Computed values

P-for-Si substitution at the (011) twin interface in TiSi2 with the C54 structure (replacing Si at 1.1 Å from the GB plane, one solute per 1.13 nm² of boundary, axes chosen so that a < b < c) was studied in r²SCAN (remark: not checked against measurements), where its E_seg vs. substitutional solute in bulk TiSi2 (E_seg < 0: segregation favored) equals 0.04 eV. Within r2SCAN+rVV10, Cl substituting for Si at the coincidence interface of C54 TiSi2(001) with two sheets of graphene (substituting for Si 1.7 Å from the interface plane, one solute atom per 0.59 nm², matched at 1:4 surface cells, rotated by 0.1°, graphene strained by -2.8% and -3.4%, with a the shortest axis and c the longest) (remark: not checked against measurements; an idealized interface, with no sites tried inside the graphene) is found to have an E_seg vs. substitutional solute in bulk TiSi2 (E_seg < 0: segregation favored) of -2.17 eV. Cl substituting for Ti at the coincidence interface of C54 TiSi2(001) with Si-terminated 3C-SiC(111) (substituting for Ti 0.6 Å from the interface plane, one solute atom per 0.59 nm², matched at 3:7 surface cells, rotated by 10.7°, SiC strained by 1.6% and 1%, with a the shortest axis and c the longest) was studied in r²SCAN (remark: not checked against measurements; an idealized interface, with no sites tried inside the SiC; the two sides sheared, so it depends on the coverage; the solute relaxes over 1 Å off that site), where its E_seg vs. substitutional solute in bulk TiSi2 (E_seg < 0: segregation favored) equals -2.81 eV. Al substituting for Ti at the coincidence interface of C54 TiSi2(001) with Ta-terminated WC-type TaN(0001) (1.38 nm² per solute atom, 7:19 coincidence of surface unit cells, 4.2° in-plane rotation, strain in TaN of -1.2% and -1.8%, a-axis shortest and c-axis longest) was studied in GGA-PBEsol (remark: not checked against measurements; an idealized interface, with no sites tried inside the TaN), where its lowest segregation energy, referenced to a substitutional site in bulk TiSi2 (negative values favour segregation) equals -1.88 eV. Within RPBE, S substituting for Ti at the metastable form of the coincidence interface of C54 TiSi2(001) with N-terminated TiN(111) (one solute atom per 1.38 nm², matched at 7:19 surface cells, rotated by 4.2°, TiN strained by -3.1% and -3.6%, with a the shortest axis and c the longest) (remark: not checked against measurements; an idealized interface, with no sites tried inside the TiN; the clean interface may be only metastable; the solute relaxes over 1 Å off that site) is found to have a lowest segregation energy, referenced to a substitutional site in bulk TiSi2 (negative values favour segregation) of -2.33 eV. Within r²SCAN, P_Ti at the coherent C54-TiSi2(001)/O-terminated SiO2(0001) (α-quartz) interface (substituting on the most open Ti site, one solute atom per 0.59 nm², matched at 1:1 surface cells, rotated by 0.1°, SiO2 strained by -2.9% and -3.4%, with a the shortest axis and c the longest) (remark: not checked against measurements; an idealized interface, with no sites tried inside the SiO2) is found to have an E_seg vs. substitutional solute in bulk TiSi2 (E_seg < 0: segregation favored) of -2.62 eV.